DFT results

In2Rh3S2 shandite
functional: PET-OMat-S (machine-learned potential)
volume per atom: 18 Å³/atom

AlFeSc (Amm2), neutral V_Fe (site 1 of 3), supercell size: 36 atoms
functional: DFT-PBEsol
electronic DOS in a window of about ±0.4 eV centered on the Fermi energy: 0.919 states/eV per atom
spin polarization ratio near the Fermi energy: -18.44 %
net spin magnetisation per cell: 13.1 μB
maximum local spin moment: 1.624 μB

Ge2Sn (Pmm2), neutral F_i, tin-rich, 24 atoms/cell
functional: SevenNet-l3i5 (machine-learned potential)
E_form: -2.3 eV

Fe3Ge (Pm-3m), Mn substituting for Ge, 1 in 8
functional: DFT-PBEsol
remark: doubtful
electronic DOS in a window of about ±0.4 eV centered on the Fermi energy: 0.890 states/eV per atom
spin polarization ratio near the Fermi energy: -41.32 %
net spin magnetisation per cell: 46.13 μB
maximum local spin moment: 2.917 μB

Mg2BeCdS4 (R3m), Mn substituting for Cd (site 1 of 2), 1 in 6
functional: SOGGA
remark: doubtful: it includes the strain energy of another functional's geometry
substitutional energy: 0.2 eV

Ba3Cr2S6 (R-3c), As_S, substituted fraction x = 1/24
functional: r²SCANh
remark: not the ground state
theoretical largest energy gap near the Fermi level: 1.313 eV
theoretical occupied-unoccupied gap: 1.313 eV
net spin magnetisation per cell: 23 μB
maximum local spin moment: 3.176 μB

Ba2Sr7 (P-3m1), (0001) surface, 12.3 Å film
functional: hybrid DFT (HSE06)
remark: doubtful
electronic DOS in a window of about ±0.2 eV centered on the Fermi energy: 1.259 states/eV per atom

CaSn4Se5 (Immm), neutral Se vacancy (site 1 of 3), 30-atom cell, from the pure elements
functional: DFT (LDA)
E_form: 2.8 eV

GaIn2P3 (Pmm2)
functional: DFT (r2SCAN)
theoretical largest energy gap near the Fermi level: 1.224 eV
theoretical occupied-unoccupied gap: 1.224 eV

(110) vanadium(II) sulfide surface (Pnma), film 8.3 angstroms in thickness
functional: vdW-DF-cx
electronic DOS in a window of about ±0.2 eV centered on the Fermi energy: 0.797 states/eV per atom

Re7Si6U4 (Im-3m), Al_Si, substituted fraction x = 1/12
functional: hybrid DFT (HSE06)
electronic DOS in a window of about ±0.4 eV centered on the Fermi energy: 0.490 states/eV per atom

(100) O6Ti2V surface (Pnnm), film 4.7 angstroms in thickness
functional: DFT-PBEsol
surface energy per unit area: 0.8 J/m²